Simulation summary

We ran hybrid DFT (HSE06) on zinc atom replacing tin in a free-standing 1T-SnS2 monolayer (remark: a further charge may be stable) and found that its most stable charge with Fermi level in mid gap is 0.00 e, its highest stable charge is 2 e and its lowest stable charge is -2 e.
We ran LC-ωPBE + transition-state theory with a kT/h prefactor on a Si DB with three O nearest neighbours near the Si(001)/SiO2 interface (model #2) (2.6 Å into the amorphous SiO2 from interface 1, total charge 0, reaction: Si• + H2O → Si-OH + H) (remark: one path at one site in one model; not checked against measurements) and found that its log10 of the zero-point-corrected forward rate per second (at 125 °C) is 2.4, its log10 of the zero-point-corrected forward rate per second (at 400 °C) is 6.9, its log10 of the zero-point-corrected reverse rate per second (at 125 °C) is -6.7 and its log10 of the zero-point-corrected reverse rate per second (at 400 °C) is 1.6.
We ran r2SCAN + spin-orbit coupling on CsCl-type AuSc (r²SCAN geometry) (remark: the lattice has imaginary phonons at 295 K in one or more functionals) and found that its ballistic conductance per area (across the (001) plane) is 0.648 ×10¹⁵ S/m², its ballistic conductance per area (across the (110) plane) is 0.735 ×10¹⁵ S/m² and its ballistic conductance per area (across the (111) plane) is 0.788 ×10¹⁵ S/m².
We ran LC-ωPBE-D3(BJ)/SMD//B3LYP-D4 with no outer waters and a literature proton hydration energy on the aqueous hydrolysis step [WOF5]⁻ + H2O → [WOF5(OH)]²⁻ + H⁺ (remark: the same calculation in ωB97M-V/SMD missed its lab check; the method's mean absolute error on like measurements is 4.1 log units) and found that its pKa at 25 °C is 15.1.